Calculated properties

Q: What does r2SCAN give for ordered Ba₀.₈Sr₀.₂SnO₃ (R-3m)?
A: The incompressibility is 160 GPa.

Q: What does r2SCAN+U give for Ca₂LaTi₂O₇ (I4/mmm)?
A: The absolute value of eQV_zz/h at the lanthanum nucleus is 7.18 MHz, the position of the highest-frequency peak in the lanthanum NQR spectrum is 1.47 MHz, the principal component of the electric field gradient at the titanium site is 3.04 ×10²¹ V/m², the EFG asymmetry parameter η at the Ti site is 0.31, the absolute value of eQV_zz/h at the titanium nucleus is 18.1 MHz and the position of the highest-frequency peak in the titanium NQR spectrum is 3.85 MHz.

Task: estimate the r2SCAN result for Ra₄LuIr₃O₁₂ (R-3m).
Answer: Fermi-level DOS projected onto Ra 6d orbitals (per eV per Ra atom) 0.061, Fermi-level DOS projected onto Lu 5d orbitals (per eV per Lu atom) 0.055, Fermi-level DOS projected onto Lu 4f orbitals (per eV per Lu atom) 0.028, Fermi-level DOS projected onto Ir 5d orbitals (per eV per Ir atom) 1.24 and Fermi-level DOS projected onto O 2p orbitals (per eV per O atom) 0.26

Task: estimate the r2SCAN result for Nb3V8Mo (P3m1).
Answer: volume-normalized absorption cross section of a small nanosphere in water (400–700 nm) 9.5 μm²/μm³ and volume-normalized absorption cross section of a small nanosphere in water (700–1350 nm) 2.8 μm²/μm³